DFT results

monoclinic In2AlGaTe4 (space group Cm)
functional: PBEsol
formation energy: -0.28 eV per atom

orthorhombic RePd2PtO6 (space group Cmmm)
functional: LDA
remark: doubtful: it includes the strain energy of another functional's geometry
formation energy: -0.90 eV per atom